Calculated properties

Crystal; Space group; Theory; Remark; Result; experimental value
Sc2RuIr; P4/mmm; DFT (LDA); doubtful; "density of electronic states g(E) within roughly 0.2 eV on either side of the Fermi level 0.434 states/eV per atom; average electron speed at the Fermi level 6.361 10⁵ m/s"; -
1T-HfSe2; P-3m1; r2SCAN+D3(BJ); -; "mass per unit volume 7.424 g cm⁻³; mean NN distance 2.662 Å; unit-cell edge length a 3.744 Å; unit-cell edge length c 6.199 Å; average distance from Se to its 3 nearest neighbors 2.662 Å"; density = 7.46 g/cm³, a = 3.75, c = 6.16 Å (X-ray diffraction)
SrLaSi2; Pmc21; DFT-PBEsol; -; mean atomic volume 25.5 Å3/atom; -
Ag2PtCuAl2; C2; DFT-PBEsol; -; bulk modulus 137 GPa; -